Simulation summary

compound & space group & case & functional & remark & direction-averaged hole mass m_h (harmonic mean) [mₑ] \\
\hline
BiSbSe2Te & R3m & - & PBE+D3(BJ) & - & 0.123 \\
YBr3 & C2/m & nanosheet, 3 layers & PBE+D3(BJ) & doubtful & 1.921 \\
Zn5SeTe4 & R3m & - & WC & - & 0.197 \\
WMoSe2Te2 & - & sheet & DFT (PBE) & - & 0.662 \\